According to r²SCAN+rVV10, the reaction P=O + H2O → P(OH)-OH of one molecule with one P=O bond in PSG with a 1:8 P:Si atomic ratio (modeled as Si32P4O74) (at one 1.45 Å bond picked as typical, with the attacked P bonded to O at 1.45, O at 1.57, O at 1.57 and O at 1.58 Å, and the double bond's O to 1 P, at the transition state) (remark: the glass is a bond-switching model) has a Bader charge on P at the site of attack of 3.72 e, a net charge of the double-bond O atom (Bader partitioning) of -1.41 e, a partial charge (Bader) on the molecule's O of -1.26 e and a net atomic charge of the transferred H from Bader analysis of 0.64 e. At the r²SCAN+rVV10 level, the reaction P=O + HF → P(F)-OH of one molecule with one P=O bond in borophosphosilicate glass with three B and two P to 14 Si (modelled as Si28B6P4O75) (at one 1.45 Å bond picked as typical, with the attacked P bonded to O at 1.45, O at 1.54, O at 1.57 and O at 1.60 Å, and the double bond's O to 1 P, in the product) (remark: the glass is a bond-switching model) shows a Bader charge on P at the site of attack of 3.81 e, a net charge of the double-bond O atom (Bader partitioning) of -1.38 e, a partial charge (Bader) on the molecule's F of -0.82 e and a net atomic charge of the transferred H from Bader analysis of 0.66 e.